tetragonal AsIn₄NP₂ (P-4m2), Pmm2 ordering, 57% unlike pairs | HSE (remark: doubtful: it includes the strain energy of another functional's geometry) | energy relative to the Pmm2 order with 29% unlike pairs: -4.331 meV/atom